First-principles data

compound, space group, functional, remark, energy of mixing from MgGeN2 and MgSnN2 in the Pna21 structure [meV/atom]
Mg4Sn3GeN8, P1, hybrid DFT (HSE06), doubtful: it includes the strain energy of another functional's geometry, 9.485
Mg2SnGeN4, Pc, hybrid DFT (HSE06), doubtful: it includes the strain energy of another functional's geometry, 5.757
triclinic SnMg4Ge3N8, "P1, triclinic", hybrid DFT (HSE06), doubtful: it includes the strain energy of another functional's geometry, 10.71